Calculated properties

Q: What does AM05 give for CoNiCu4 [P3m1] (remark: doubtful: it includes the strain energy of another functional's geometry)?
A: The heat of formation is 0.0 eV/atom.

Task: estimate the MACE-MPA-0+D3(BJ) (machine-learned potential) result for ordered Mo0.75W0.25Se2 [Imm2].
Answer: heat of formation -0.7 eV/atom

Task: estimate the HSE result for TiTaSb [I4/mmm] (remark: doubtful: it includes the strain energy of another functional's geometry).
Answer: heat of formation -0.4 eV/atom

Task: estimate the r2SCAN+D3(BJ) result for ordered Hf0.5Zr0.5SeTe0.75S0.25 [Cm].
Answer: heat of formation -1.4 eV/atom